| formula | symmetry | case | theory | remark | result |
|---|---|---|---|---|---|
| (0001) surface of β-Si3N4 with NH2 and NH coverages of 6.0 and 6.0 nm⁻² | - | F atom (bonded to Ta; accepting an H bond from N; one of 5 alike) of intact adsorbed TaF5, adsorbate coverage of 0.67 per nm² | PBEsol ΔSCF on r2SCAN+rVV10 geometries | not checked against measurements | F 1s core-level binding energy shift ΔEB referenced to F in the 1.88 Å F–Ta bond of the free TaF5 molecule -2.97 eV |
| an isolated pair of neutral As and Tl atoms | - | lowest electronic state found, relative to the separate atoms | scalar-relativistic r2SCAN | not checked against measurements | two-body interaction energy at 0.8 Å separation 588.5 eV; two-body interaction energy at 0.9 Å separation 361.2 eV; two-body interaction energy at 1 Å separation 223.0 eV |
| amorphous HfO2 with 6.7 OH/nm² | - | reaction O-H* + ZrCl4 → O-ZrCl3* + HCl (first ligand exchange), periodic surface cell, 1.19 nm² | r2SCAN+rVV10 | this method missed its lab check on barriers; one patch of a glass that a learned potential made; the saddle may be that of another motion | barrier height referenced to the adsorbed state 1.32 eV; relative energy of the transition state (zero = separated reactants) -1.43 eV; Ea,rev (from adsorbed products) 0.01 eV; overall energy barrier including desorption (largest rise from any state to a later one) 1.32 eV |
| H2PO4⁻-promoted hydrolytic scission of the Si–N bond of the Si3N4 model cluster SiF3-NHSiH3 in water | - | 3 additional explicit H₂O, etchant at 1 mol L⁻¹, associative reaction path | ωB97M-V/SMD//B3LYP-D4 | this method missed its lab check | electronic energy of the sixth intermediate relative to the separated reactants (adduct) -101.2 kJ/mol; electronic energy of the seventh transition state relative to the separated reactants (H transfer) -97.7 kJ/mol; electronic energy of the seventh intermediate relative to the separated reactants (adduct) -102.3 kJ/mol; electronic energy of the eighth transition state relative to the separated reactants (Si-N breaks) -60.3 kJ/mol; E_elec(PC) rel. to isolated reactants -111.2 kJ mol⁻¹ |
| CoAl | Pm-3m | free-standing 1.4 nm thick (110) film, 7 atomic layers | r2SCAN on rescaled PBEsol geometries | not checked against measurements | energy per atom relative to the bulk crystal at 0 K 0.244 eV per atom; excess energy per unit nominal surface area at 0 K 2.43 J m-2 |
| H2 adsorbed on the Mo(110) surface precovered with 7.1 × 10^14 CO/cm² | - | cell cross-section 1.12 nm^2 | RPBE//rev-vdW-DF2 | the same calculation in rev-vdW-DF2 missed its lab check on clean surfaces; it may split as it lands | adsorption energy penalty vs. the clean surface (positive = weaker binding) 0.13 eV |
| C | Fd-3m | Si on C's site next to a vacancy of C, in the lowest form on its migration path | r2SCAN | this method missed its lab check | relaxation volume (charge state -2, electron reservoir at the VBM) 3.1 Å^3; relaxation volume at charge -2, Fermi level at the bottom of the conduction band 1.5 Å^3 |
| clean Ru(0001) | - | reaction Ru(dmpd)2 → C14H21Ru* + H* (by C-H scission; Ru(dmpd)2 = bis(2,4-dimethylpentadienyl)ruthenium) at a full inhibitor layer of acetylacetone (enol) (bound by Hacac → C5H7O2* + ½ H2; 2.5 per nm²), simulation cell cross-section 1.57 nm² | r2SCAN+rVV10 | not checked against measurements; an unconfirmed saddle; the inhibitors move aside, over an unknown barrier | ΔETS (vs. separated reactants) 0.62 eV; surface reaction barrier starting from the adsorbed state 1.47 eV; change in transition-state energy due to the inhibitor (inhibited − uninhibited, most favorable site on each) 4.27 eV |
| isolated Si atom on TiN(111) capped with a complete layer of O on the lattice sites of the next N layer | - | - | rev-vdW-DF2 | not checked against measurements; an idealized termination | adatom binding energy relative to the free atom (negative = bound) -4.098 eV |
| V_O + H near the interface of a-SiO2 on a-InGaZnO4 | - | 0.3 Å deep in a-SiO2, measured from interface 1 | r2SCAN | one site in one model; a nearby site is lower; a lower state of another sort isn't counted; the passivant doesn't stay bonded at the defect; its depth differs with its charge; not checked against measurements | passivation reaction energy referenced to H2 molecules, with the Fermi level at mid-gap of amorphous InGaZnO4 (negative = exothermic) -1.13 eV |
| Si-I | - | Mg on a lattice site, lowest formation energy configuration for each q | r2SCAN | the spin is unsure | one third of the trace of the isotropic elastic dipole tensor, Tr(P)/3, in the +1 charge state with the Fermi energy at the valence-band edge (positive if the defect expands the lattice) 7.4 eV |
| gas-phase reaction WCl5 + SiH(OSiH3)3 → W(Si(OSiH3)3)Cl4 + HCl | - | second reactant: a molecular model of a hydride; surface modeled: silica | ωB97M-V//ωB97X-D3(BJ) | not checked against measurements; another of the model's groups binds in the highest saddle, which may lie too low; strong spin-orbit coupling is left out | Δ‡H at 298 K (doublet PES, referenced to separated reactants) 88.9 kJ mol⁻¹ |
| aqueous cleavage of the Ga-O bond of [Ga(OH)3-OSi(OH)3]⁻ (a cluster model of a silicate of Ga) by H2O2 (keeping its O-O bond) | - | explicit solvation by 3 further H2O, 1 mol dm⁻³ etchant, mechanism in which the metal first coordinates the new ligand | r2SCAN-D4/SMD//B3LYP-D4 | this method missed its lab check; the change with temperature is unreliable; the metal has fewer neighbors than in many solids, so may react far more easily than its film; the metal may hold too few waters; ωB97M-V's barriers on metals are below measured ones; forms with a further bridge, which can be much lower, were left out | log10 k (Eyring, per bond, k in s⁻¹, 80 °C, 1 M etchant) 5.0 |
| amorphous Ga-Zn oxide (Ga:Zn = 1:5) | - | O vacancy (charge +1; the missing O was bonded to 1 Ga and 2 Zn; nearest metals Zn at 1.5 Å, Zn at 1.8 Å, Ga at 2.9 Å, Zn at 3.0 Å and Zn at 3.5 Å) | HSE06 on r2SCAN geometries | not checked against measurements; a learned potential made the glass; it may ionize in a larger cell; this form is never the stable one in HSE06 | root-mean-square width of the entire electron spin resonance spectrum arising from indium, gallium and hydrogen hyperfine interactions 7.4 mT; second-moment width √M2 of the full In, Ga and H ESR hyperfine envelope omitting the nucleus with the largest share of M2 2.9 mT; participation ratio (PR) of the spin density as a fraction of a roughly 150-atom cell 0.044 |
| low-density a-InGaZnO4 model with ρ = 5.53 g·cm⁻³ | - | O atom (bonded to 1 In and 2 Ga at 1.84 to 2.20 Å), melt-quench model no. 8, without defects | r2SCAN with semicore states | such values missed their lab check; a learned potential made the glass | ¹⁷O quadrupole coupling constant (C_Q) 5.84 MHz |
| BN | F-43m | C on N's site next to a vacancy of N, charge 0 | r2SCAN | such values missed their lab check | average change in nitrogen 1s binding energy from its perfect-crystal value for 2 atoms 2.2 Å from the defect center (initial-state approximation) 0.01 eV; average change in nitrogen 1s binding energy from its perfect-crystal value for 2 atoms 2.8 Å from the defect center (initial-state approximation) 0.27 eV; average change in nitrogen 1s binding energy from its perfect-crystal value for 2 atoms 3.3 Å from the defect center (initial-state approximation) 0.28 eV; initial-state N 1s BE shift vs. pristine bulk (one atom at 3.4 Å from the defect center, lower-valued of 2 distinct environments there) -0.30 eV; initial-state chemical shift of the nitrogen 1s binding energy, referenced to the perfect lattice, for the atom with the higher value of 2 distinct kinds lying 3.4 Å from the centre of the defect 0.28 eV; initial-state N 1s core-level binding energy shift relative to the pristine crystal for an atom 3.8 Å from the defect center 0.28 eV |
| clean Ta(110) | - | ordered monolayer of the carboxylic acid C5H10O2 (R-COOH → RCOO* + ½ H2, R = butyl), packing density 4.35 molecules/nm², 1 per supercell | rev-vdW-DF2 | this kind of calculation missed its lab check; such tilts were far too large; a carboxylate has bent over, and binds through its carbon too | off-normal tilt of the molecular chains 46 deg |
| ZnO in its bulk form | P63mc | etch reaction ZnO(s) + 2 Hhfac(g) → Zn(hfac)2(g) + H2O(g) | HSE06-D3(BJ)//r2SCAN+rVV10 | only r2SCAN+rVV10 has a lab check's verdict; a structure isn't fully relaxed | overall reaction energy per atom removed 0.13 eV |
| gas-phase bond fission of WSF yielding WS + F | - | - | B2GP-PLYP-D3(BJ)//ωB97X-D3(BJ) | not checked against measurements; a ground state's spin is unsure; spin-contaminated | ΔE_diss(0 K) 5.95 eV |
| the gas-phase insertion SiH3N(CH3)2 + SiF2 → CH3N(CH3)SiH2SiHF2 | - | - | transition-state theory with Eckart tunneling on CCSD(T)//ωB97X-D3(BJ) | the same calculation in ωB97M-V missed its lab check on rates; may be far slower at low pressure | base-10 logarithm of the limiting high-pressure rate constant k∞ in cm³ molecule⁻¹ s⁻¹ at 100 °C -25.3; base-10 logarithm of the limiting high-pressure rate constant k∞ in cm³ molecule⁻¹ s⁻¹ at 200 °C -23.1; base-10 logarithm of the limiting high-pressure rate constant k∞ in cm³ molecule⁻¹ s⁻¹ at 300 °C -21.6; base-10 logarithm of the limiting high-pressure rate constant k∞ in cm³ molecule⁻¹ s⁻¹ at 400 °C -20.6 |
| α-quartz SiO2 | - | N interstitial defect, charge -2, spin 1/2, about C1 symmetry, nucleus: Si with 4 O at 1.68 to 1.76 Å and 1 N at 1.73 Å, 1.73 Å from the atom with the most spin | r2SCAN on HSE06 geometries | this charge is never the stable one | site spin magnetisation (Voronoi-cell integration) -0.002 electrons |
| gas-phase dissociative electron attachment e⁻ + GeMe(OH)2 → Ge(OH)2⁻ + CH3 | - | - | PBE0-D3(BJ)//ωB97X-D3(BJ) | not checked against measurements | thermodynamic threshold energy at 0 K 0.92 eV |
| aqueous acid–base equilibrium [MoOF3(OH)(H2O)] ⇌ H⁺ + [MoO2F3(H2O)]⁻ | - | - | ωB97M-V/SMD//B3LYP-D4 with no outer waters and a literature proton hydration energy | this method missed its lab check; the method's mean absolute error on like measurements is 4.1 log units | pK_a at 25 °C -9.0; ΔrG° at 25 °C -51.6 kJ mol⁻¹ |
| Rh + Sb system (two neutral atoms in free space) | - | lowest state identified, spin-unrestricted SCF | scalar-relativistic r2SCAN | - | net unpaired electron count at an internuclear distance of 1.6 Å 0.00; net unpaired electron count at an internuclear distance of 1.8 Å 0.00; net unpaired electron count at an internuclear distance of 2 Å 0.00; net unpaired electron count at an internuclear distance of 2.2 Å 0.00 |